When ScZnGe (#194) is calculated with r2SCAN, the phonon energy at which the cumulative resistivity at 77 K reaches 50% of its total is 14 meV.
When Ti₂InN (#194) is calculated with r2SCAN, the phonon energy at which the cumulative resistivity at 77 K reaches 50% of its total is 18 meV.
We ran r2SCAN on YPtAs (#194) and found that its phonon energy at which the cumulative resistivity at 77 K reaches 50% of its total is 9.0 meV.
When Y₈C₃O (#166) is calculated with r2SCAN, the phonon energy at which the cumulative resistivity at 77 K reaches 50% of its total is 17 meV.
When Sc₄Bi₃Te (#65) is calculated with r2SCAN, the phonon energy at which the cumulative resistivity at 77 K reaches 50% of its total is 19 meV.
When BaIr₂P₂ (#139) is calculated with PBEsol + spin-orbit coupling, the phonon energy at which the cumulative resistivity at 77 K reaches 50% of its total is 9.5 meV.
When ordered Hf₀.₅Zr₀.₅C (#166) is calculated with r2SCAN, the phonon energy at which the cumulative resistivity at 77 K reaches 50% of its total is 18 meV.
We ran r2SCAN on MgTi₃N (#221) and found that its phonon energy at which the cumulative resistivity at 77 K reaches 50% of its total is 21 meV.
We ran r2SCAN on La₃MgO (#221) and found that its phonon energy at which the cumulative resistivity at 77 K reaches 50% of its total is 10 meV.
We ran r2SCAN on SrCo₂Al₉ (#191) and found that its phonon energy at which the cumulative resistivity at 77 K reaches 50% of its total is 14 meV.
We ran r2SCAN on Nb₃Te₄ (#176) and found that its phonon energy at which the cumulative resistivity at 77 K reaches 50% of its total is 7.9 meV.
We ran r2SCAN on TiCu2P (I41/amd) and found that its phonon energy at which the cumulative resistivity at 77 K reaches 50% of its total is 19 meV.
When D03 Ta₃W (#225) is calculated with PBEsol + spin-orbit coupling, the phonon energy at which the cumulative resistivity at 77 K reaches 50% of its total is 15 meV.
When Sc₄RuPd₃ (#123) is calculated with r2SCAN, the phonon energy at which the cumulative resistivity at 77 K reaches 50% of its total is 9.1 meV.
When YNiC (P42/mmc) is calculated with r2SCAN, the phonon energy at which the cumulative resistivity at 77 K reaches 50% of its total is 17 meV.
When MoNiP₂ (#194) is calculated with r2SCAN, the phonon energy at which the cumulative resistivity at 77 K reaches 50% of its total is 18 meV.